Simulation summary

H diffusion along the coincidence interface of Mo(110) with bcc Ta(110), 9:8 surface unit cells, twist angle 19.5°, in-plane strain in Ta of 1.1% and 1.1%; PBEsol (remark: the same calculation in r2SCAN missed its lab check; an idealized interface; an atom of the conductor has entered the other material); relative energy of substitutional H, referenced to the most stable H state there 1.17 eV
H diffusion along the coincidence interface of Rh(111) with TiN(001), matched at 16:11 surface cells, rotated by 4.3°, TiN strained by 2.4% and -0.8%; RPBE (remark: the same calculation in r2SCAN missed its lab check; an idealized interface); relative energy of substitutional H, referenced to the most stable H state there 0.75 eV; ΔE(H_i) relative to the most stable H state there 0.00 eV
intergranular hydrogen diffusion along the Σ3(112)[1-10] symmetrical tilt boundary in fcc iridium; PBEsol (remark: the same calculation in r2SCAN missed its lab check); relative energy of substitutional H, referenced to the most stable H state there 1.33 eV; ΔE(H_i) relative to the most stable H state there 0.00 eV
H diffusion along the coherent interface of Rh(111) with Ru(0001), 1:1 surface unit cells, twist angle 0°, in-plane strain in Ru of -0.6% and -0.6%; RPBE (remark: the same calculation in r2SCAN missed its lab check; an idealized interface); relative energy of substitutional H, referenced to the most stable H state there 1.31 eV; ΔE(H_i) relative to the most stable H state there 0.00 eV